DFT results

zinc blende GaN with Be on 8.33% of the cation sites and Zr on 8.33% of the cation sites, stress-free, one quasi-random Ga40Be4Zr4N48 cell by r2SCAN (remark: not checked against measurements) -> a-axis lattice parameter 4.501 Å
antipolar orthorhombic (Pbca) HfO2 with Al on 6.25% of the cation sites and H on 3.12% of the anion sites, stress-free, one quasi-random Hf30Al2O62H2 cell by r2SCAN+rVV10 -> average Bader charge of Al 2.60 e, average Bader charge of Hf 2.72 e, average Bader charge of H -0.63 e, average Bader charge of O -1.38 e
α-Ga2O3 (R-3c) with Sn on 1.56% of the Ga sites (6.5×10²⁰ cm⁻³), periodic array of neutral dopants, at the undoped r2SCAN lattice, no spin-orbit coupling by r2SCAN (remark: not checked against measurements) -> no. of mobile electrons per dopant atom 1
zircon-type hafnium orthosilicate, substitutional Ge impurity at the Hf site, net magnetization 1 μB (q = +1), 0 μB (q = 0) by HISS (remark: such values missed their lab check) -> vertical optical emission energy, conduction band to defect, charge +1 before capture 5.60 eV, E_opt (vertical), hole photoionization to the valence band from charge +1 2.61 eV
reaction Rh(acac)(cod)* → Rh(acac)* + cod* on Rh(111) precovered with 7.6 O per nm², 1.57 nm² cell, acac: acetylacetonate, cod: 1,5-cyclooctadiene by rev-vdW-DF2 (remark: this method missed its lab check on clean surfaces' barriers; the layer has a lower arrangement that the search missed; the layer rearranges into a higher form than its reference, and a lower one may exist; the search may have missed a lower arrangement of the layer; only an estimate, as no saddle converged) -> transition-state level on the energy profile, with the gas-phase reactant as zero -0.33 eV
amorphous In-Ga-Zn oxide (In:Ga:Zn = 5:1:3), In atom (bonded to 6 O at 2.16 to 2.30 Å), defect-free, quenched sample 6 by HSE06 on r2SCAN geometries (remark: such values missed their lab check, which had only other elements; a learned potential made the glass) -> C_Q(¹¹⁵In) -155 MHz
an O vacancy in amorphous In-Y oxide (In:Y = 5:1), mean over sites by HSE06 (relaxed in HSE06) (remark: a learned potential made the glass; not checked against measurements) -> minimum activation energy for a single vacancy jump, charge state +2 0.66 eV
amorphous In-Ga oxide (In:Ga = 1:1), O atom (bonded to 2 In and 1 Ga; 3.02 Å from the defect) at an O vacancy holding two H (charge +2; as one H on metal and a hydroxyl; the missing O was bonded to 2 In and 1 Ga; nearest metals Ga at 1.8 Å, In at 2.3 Å, In at 2.9 Å, In at 3.7 Å and Ga at 3.7 Å) by r2SCAN (remark: not checked against measurements; a learned potential made the glass; without the cell's charged background, about 0.2 eV higher per unit of positive charge; with the core hole its sign may differ) -> O 1s XPS binding energy shift (initial-state approximation) referenced to the mean of all O sites in the defect-free film -0.19 eV, initial-state contribution to the O 1s binding energy shift, referenced to the same atom with no defect present 0.10 eV